A 2D slab of rhombohedral Sb₂SeTe₂ (R3m, no. 160) (3 layers) was studied in PBE+D3(BJ) (remark: doubtful), where its electron affinity equals 5.11 eV.
Within GGA-PBE, the Zn₂SiO₄-II (110) surface (9.9 Å film) is found to have an electron affinity of 5.45 eV.
the orthorhombic ordered Ge₀.₅Si₀.₅O₂ (010) surface (P2₁2₁2, no. 18) (9.4 Å film) was studied in MS2, where its electron affinity equals 4.14 eV.
the orthorhombic TiGeO₄ (010) surface (Cmmm, no. 65) (12.9 Å film) was studied in LDA, where its electron affinity equals 6.71 eV.
Neutral Si_{P} (site 1 of 3) in a sheet of SiP (36-atom cell) was studied in GGA-PBEsol (remark: doubtful), where its electron affinity equals 5.12 eV.
Within GGA-PBEsol, the monoclinic ordered Hf₀.₅Zr₀.₅O₂ (100) surface (P2₁, no. 4) (5.0 Å film) is found to have an electron affinity of 3.88 eV.
Within WC, a (11-20) slab of BiCsF₆ (about 8 Å thick, with Cl for the outermost F) is found to have an electron affinity of 6.35 eV.
the cristobalite-type GeO₂ (001) surface (P4₁2₁2, no. 92) (9.0 Å film) was studied in PBE+D3, where its electron affinity equals 5.90 eV.
Within GGA-PBEsol, the zinc-blende Sn₀.₅Ge₀.₅ (110) surface (4.4 Å film, hydrogen-capped) is found to have an electron affinity of 3.37 eV.
Within HSE06@PBE, neutral Te_{Se} (site 2 of 3) in a sheet of InSb₃Se₃Te₃ (20-atom cell) is found to have an electron affinity of 4.47 eV.
A sheet of AlGaSe2 was studied in PBE0@PBE (remark: doubtful), where its electron affinity equals 3.07 eV.
Within PBE+D3(BJ), a 2D slab of hexagonal MoSeTe (P6₃mc, no. 186) (3 layers) (remark: doubtful) is found to have an electron affinity of 5.25 eV.